HSE06 gives MoNaCsCl6 (#149) a ΔEf of -1.5 eV/atom.
PBEsol predicts that Sc4GaN5 (#82) has a ΔEf of -1.4 eV/atom.
r²SCAN predicts that WTaCN (#25) has a ΔEf of -0.7 eV/atom.
SOGGA gives AgBaBr6 (#166) a ΔEf of -1.0 eV/atom.
r²SCAN predicts that AgBSe2 (#12) has a ΔEf of -0.1 eV/atom.
MS1 gives RbNaCa2P2 (P4mm) a ΔEf of -0.8 eV/atom.
r2SCAN+rVV10 predicts that NbBiO4 (#88) has a ΔEf of -2.3 eV/atom.
HSE06 predicts that AuRuSr2Si2 (#115) (remark: doubtful: it includes the strain energy of another functional's geometry) has a ΔEf of -0.5 eV/atom.